Computed values

Compound  System  Method  Remark  Result
SiHCl$_{3}$ + Al(C$_{2}$H$_{5}$)$_{3}$ → SiCl$_{3}$CH$_{2}$CH$_{3}$ + AlH(C$_{2}$H$_{5}$)$_{2}$ (gas-phase ligand exchange)  -  ωB97M-V//ωB97X-D3(BJ)  not checked against measurements  activation enthalpy at 298 K (from separated reactants, singlet path) 70.3 kJ/mol
gas-phase reaction Ti(C5Me5)(OiPr)3 → Ti(C5Me5)(OH)(OiPr)2 + propene  -  PBE0-D3(BJ)  not checked against measurements  activation enthalpy at 298 K (one step) 245.4 kJ/mol; activation entropy at 298 K and 1 bar (one step) -5 J/(mol K)
gas-phase reaction RuF3 + NH3 → RuF2(NH2) + HF  -  r²SCAN-D4//PBE0-D3(BJ)  not checked against measurements; the saddle lies below the separated products; the reactants first form a complex; the products need a change of spin; the barrier from the reactants' complex may be much higher  activation enthalpy at 298 K (one step, from separated reactants) -53.6 kJ/mol
the gas-phase reaction Sc(Me-amd)3 → Sc(Me-amd)2(CH3) + CH3NCNCH3  Me-amd: N,N'-dimethylacetamidinate  r²SCAN+rVV10//PBE0-D3(BJ)  the same calculation in ωB97M-V missed its lab check on main-group barriers; the saddle lies below the separated products; a bond opens before this saddle, over an unknown barrier  activation enthalpy at 298 K (one step) 231.5 kJ/mol